DFT results

Within r²SCAN+U, Mg2MnF6 [P-31m] is found to have an E above hull of 23 meV/atom and a density ρ of 3.49 g/cm3.

Free holes in monoclinic LaV3O9 [P21/m] was studied in r²SCAN + SOC (remark: The holes are so heavy that they may hop rather than move in bands, which the calculation assumes), where its S (300 K, doping 1e+18 cm⁻³) equals 759 uV/K, its S (300 K, doping 1e+19 cm⁻³) equals 561 uV/K, its S (300 K, doping 1e+20 cm⁻³) equals 363 uV/K and its S (300 K, doping 1e+21 cm⁻³) equals 166 uV/K.

Free holes in M'-YTaO4 [P2/c] was studied in HSE06 + SOC, where its S (600 K, doping 1e+18 cm⁻³) equals 721 uV/K, its S (600 K, doping 1e+19 cm⁻³) equals 523 uV/K, its S (600 K, doping 1e+20 cm⁻³) equals 329 uV/K and its S (600 K, doping 1e+21 cm⁻³) equals 163 uV/K.

Within r2SCAN, Cs2WO4 [Pnma] is found to have a constant-volume specific heat (Cv, 298 K) of 0.278 J/(g K).

Within r²SCAN+rVV10, monoclinic Tl2CS3 [C2/c] is found to have a mean Tl on-site force constant of 28 N/m, a mean C on-site force constant of 376 N/m and a mean S on-site force constant of 171 N/m.

Holes in CuC2NH2Br [P-1] was studied in r²SCAN + SOC (remark: The undoped crystal's own electrons and holes change the coefficient by 10 μV/K or more up to 10¹⁹ per cm³ at 900 K, and the second set's often at heavier doping and lower temperature too. Those values hang on the gap, and on giving electrons and holes the same relaxation time. r2SCAN usually makes a gap too narrow. HSE06 gives these bands a gap of 2.04 eV), where its (S²σ/τ)_max at T = 300 K equals 15 ×10¹⁰ W/(m K² s), its (S²σ/τ)_max at T = 600 K equals 20 ×10¹⁰ W/(m K² s) and its (S²σ/τ)_max at T = 900 K equals 20 ×10¹⁰ W/(m K² s).

CaAlSiO4(OH) [P212121] was studied in r2SCAN, where its phonon cutoff frequency equals 2796 1/cm, its maximum longitudinal phonon frequency at the Gamma point equals 2796 1/cm, its first moment of the normalized phonon density of states equals 604 1/cm, its Debye temperature from the first moment of the phonon density of states equals 1160 K, its width of the widest forbidden frequency range between phonon bands equals 1415 1/cm and its ZPE equals 112.4 meV/atom.

tetragonal BaSr2AlO4F [I4/mcm] (at 600 K) was studied in r2SCAN, where its 50% quantile of the κ_L-weighted phonon frequency distribution for a 100 nm grain size equals 78 1/cm and its 90% quantile of the κ_L-weighted phonon frequency distribution for a 100 nm grain size equals 359 1/cm.